Computed values

Task: estimate the PBEsol result for monoclinic Ga$_4$Al$_2$P$_5$Sb in No. 8 ((010) biaxial strain, ε = -0.8%) (remark: doubtful).
Answer: m$_e$* 0.37 mₑ

Q: What does PBE+D3 give for monoclinic K$_3$Na$_3$Cu$_6$As$_4$ in No. 8 ((001) biaxial strain, ε = -2.25%) (remark: doubtful)?
A: The m$_e$* is 0.29 mₑ.

Task: estimate the PBE+D3(BJ) result for ZnSnO2 in P4mm (remark: doubtful).
Answer: m$_e$* 0.32 mₑ

Q: What does PBE+D3(BJ) give for tetragonal BaO in No. 129?
A: The m$_e$* is 0.44 mₑ.
Measurements on BaO (phase not stated) find an electron mass of 0.86 m_e (500 to 700 K, polaron, Hall mobility).